DFT results

Cu at the Σ9 (114)[1-10] symmetric tilt grain boundary in fcc Rh (one solute atom per 1.23 nm²) was studied in RPBE (remark: only its sign in r2SCAN was checked against measurements; the fracture surfaces are metastable), where its Rice-Wang change in cleavage work per impurity atom (negative when embrittling), impurity at its minimum-energy site on either cleaved surface equals -0.41 eV. Within PBEsol, the C interstitial at the coincidence-lattice interface between Si-terminated CoSi<sub>2</sub>(111) and Ti(0001) (one solute atom per 0.86 nm², matched at 7:12 surface cells, rotated by 10.9°, Ti strained by -2.2% and -2.2%) (remark: the same calculation in r2SCAN missed its lab check; an idealized interface, with no sites tried inside the Ti; the partner has distorted; the fracture surfaces are metastable; the interface was relaxed in a higher electronic state; the conductor would break within itself first) is found to have a Rice-Wang ΔW<sub>sep</sub> per solute, solute retained on the cleaved CoSi<sub>2</sub> surface (< 0 embrittling) of 3.72 eV. Within PBEsol, sigma-9 (221)[1-10] symmetric tilt grain boundary in bcc Mo containing Re (one solute atom per 0.89 nm²) (remark: only its sign in r2SCAN was checked against measurements) is found to have an effect of solute on work of separation, per solute atom, Rice-Wang (positive = cohesion-enhancing, negative = embrittling), without solute rearrangement to other surface sites of 0.69 eV. Within RPBE, Zr at the [1-210](10-11) STGB in hcp Ru (tilt axis [1-210], boundary plane (10-11)) (one solute atom per 0.66 nm²) (remark: only its sign in r2SCAN was checked against measurements) is found to have a Rice-Wang change in cleavage work per impurity atom (negative when embrittling), impurity at its minimum-energy site on either cleaved surface of -0.81 eV. N impurity in the Σ27 (115)/[1-10] symmetrical tilt grain boundary of fcc Cu (one solute atom per 1.00 nm²) was studied in RPBE (remark: only its sign in r2SCAN was checked against measurements), where its effect of solute on work of separation, per solute atom, Rice-Wang (positive = cohesion-enhancing, negative = embrittling), without solute rearrangement to other surface sites equals -0.24 eV. Cl at the Mo(110)/Si-terminated 3C-SiC(111) coincidence interface (one solute atom per 0.84 nm², matched at 6:5 surface cells, rotated by 19.5°, SiC strained by 2.3% and 0.2%) was studied in PBEsol (remark: the same calculation in r2SCAN missed its lab check; an idealized interface, with no sites tried inside the SiC), where its effect of solute on work of separation, per solute atom, Rice-Wang (positive = cohesion-enhancing, negative = embrittling), Mo-side fracture surface carrying the solute equals -3.79 eV. Cl at the Σ5 (001) twist grain boundary in fcc Ir (one solute atom per 0.74 nm²) was studied in RPBE (remark: only its sign in r2SCAN was checked against measurements), where its Rice-Wang change in cleavage work per impurity atom (negative when embrittling), impurity at its minimum-energy site on either cleaved surface equals -4.43 eV. S impurity at the Σ9 (221)[1-10] symmetric tilt grain boundary in face-centered cubic Ag (one solute atom per 0.76 nm²) was studied in RPBE (remark: only its sign in r2SCAN was checked against measurements), where its Rice-Wang change in cleavage work per impurity atom (negative when embrittling), impurity at its minimum-energy site on either cleaved surface equals -0.81 eV. W substituting for Al at the (112)[1-10] symmetric tilt grain boundary in θ-CuAl2 (one solute atom per 0.83 nm²) was studied in r2SCAN (remark: not checked against measurements; the fracture surfaces are metastable), where its effect of solute on work of separation, per solute atom, Rice-Wang (positive = cohesion-enhancing, negative = embrittling), without solute rearrangement to other surface sites equals 1.76 eV, its ΔW<sub>sep</sub> (solute at its as-cleaved surface site) equals 0.34 J/m^2 and its E<sub>seg</sub>^FS (substitutional in bulk CuAl<sub>2</sub> → as-cleaved surface site, negative = bound) equals 1.11 eV. Within r2SCAN, interstitial O segregated to the (114)[1-10] STGB of C11b-structured WSi<sub>2</sub> (one solute atom per 0.82 nm²) (remark: not checked against measurements) is found to have a Rice-Wang change in cleavage work per impurity atom (negative when embrittling), impurity at its minimum-energy site on either cleaved surface of -2.09 eV, a segregation-induced change in ideal work of fracture per unit area, solute at its most stable site on either fracture surface of -0.41 J/m^2 and a surface segregation energy from an interstitial site in bulk WSi<sub>2</sub>, solute at its most stable site on either fracture surface (negative if bound) of -5.05 eV. N at the Ru(0001)/Si-terminated 3C-SiC(111) coincidence interface (one solute atom per 0.76 nm², matched at 4:3 surface cells, rotated by 30°, SiC strained by 1.4% and 1.4%) was studied in PBEsol (remark: the same calculation in r2SCAN missed its lab check; an idealized interface, with no sites tried inside the SiC; includes a transfer of charge that parted faces wouldn't have), where its Rice-Wang ΔW<sub>sep</sub> per solute, solute retained on the cleaved SiC surface (< 0 embrittling) equals -1.55 eV. interstitial B segregated to the (103)[010] STGB of C11b-structured MoSi<sub>2</sub> (one solute atom per 0.99 nm²) was studied in RPBE (remark: not checked against measurements), where its Rice-Wang change in cleavage work per impurity atom (negative when embrittling), impurity at its minimum-energy site on either cleaved surface equals -1.43 eV. Within RPBE, phosphorus substituting for silicon at the Σ5 (310)[001] symmetric tilt grain boundary in fluorite CoSi<sub>2</sub> (one solute atom per 0.89 nm²) (remark: not checked against measurements; the host has moments that may be an artifact; the fracture surfaces are metastable) is found to have a Rice-Wang change in cleavage work per impurity atom (negative when embrittling), impurity at its minimum-energy site on either cleaved surface of -0.55 eV. interstitial C at the coincidence interface of Al3Sc(111) with Ti(0001) (one solute atom per 0.87 nm², matched at 1:4 surface cells, rotated by 0°, Ti strained by -1.6% and -1.6%) was studied in r2SCAN (remark: this method missed its lab check; an idealized interface, with no sites tried inside the Ti; a lower, rearranged form isn't counted; the conductor would break within itself first), where its Rice-Wang ΔW<sub>sep</sub> per solute, solute retained on the cleaved Al<sub>3</sub>Sc surface (< 0 embrittling) equals 0.80 eV and its solute-induced change in the work of separation per unit area, with the solute left on the Al<sub>3</sub>Sc fracture surface equals 0.15 J/m^2. Within RPBE, F at the Ir/TaN coincidence phase boundary, (111) plane of Ir against the Ta-terminated (0001) plane of WC-type TaN (one solute atom per 1.02 nm², matched at 16:13 surface cells, rotated by 13.9°, TaN strained by 2.7% and 2.7%) (remark: the same calculation in r2SCAN missed its lab check; an idealized interface, with no sites tried inside the TaN; the conductor would break within itself first) is found to have a Rice-Wang ΔW<sub>sep</sub> per solute, solute retained on the cleaved TaN surface (< 0 embrittling) of -2.91 eV. Zr at the Cu/TaN coincidence phase boundary, (111) plane of Cu against the N-terminated (0001) plane of WC-type TaN (one solute atom per 0.66 nm², matched at 4:3 surface cells, rotated by 30°, TaN strained by -0.6% and -0.6%) was studied in PBEsol (remark: the same calculation in r2SCAN missed its lab check; an idealized interface, with no sites tried inside the TaN; the two sides sheared, so it depends on the coverage; the fracture surfaces are metastable), where its Rice-Wang ΔW<sub>sep</sub> per solute, solute retained on the cleaved TaN surface (< 0 embrittling) equals -1.30 eV.